First-principles data

Within HSE06-D3(BJ) on r2SCAN+rVV10 geometries, a bilayer of GaSe-type GaInS2 (S-Ga-In-S from the bottom) on SnS2 in AbC CbbC stacking (stacking sequence read from the bottom up, capital letters denote anions, lattice-matched by strain) (remark: not checked against measurements; sensitive to the layer spacing, which this method didn't relax) is found to have an energy relative to AbC AccA stacking of 105.03 meV per unit cell.

a bilayer of GaSe-type GaInSe2 (Se-Ga-In-Se from the bottom) on ZrSe2 in AbC CbbC stacking (sites lettered from the bottom, anions in capitals, strained to a common lattice) was studied in rev-vdW-DF2 (remark: not checked against measurements; sensitive to the choice of valence shells), where its energy relative to AbC AccA stacking equals 78.17 meV per unit cell and its interlayer gap Δz between the interfacial atomic planes equals 3.692 angstrom.

Within r2SCAN+rVV10, a bilayer of GaSe-type Ga2SSe (S-Ga-Ga-Se from the bottom) on HfS2 midway between AbC AccA and AbC BaaB stacking (stacking sequence read from the bottom up, capital letters denote anions, lattice-matched by strain) (remark: not checked against measurements) is found to have an energy relative to AbC AccA stacking of 17.75 meV per unit cell, an interlayer gap Δz between the interfacial atomic planes of 3.231 angstrom and an electrostatic potential difference (vacuum above minus vacuum below) of 230.9 mV.